## monoclinic HfO2 (space group P21/c), Sr on Hf's site next to W on Hf's site
HSE06 hybrid DFT results
remark: shallow levels aren't counted
lowest stable charge: -3 e